Task: estimate the r2SCAN+rVV10 result for ordered ReSe0.75Te1.25 (Cm, #8).
Answer: mean distance from the Re site to its 6 nearest neighbours 2.649 Å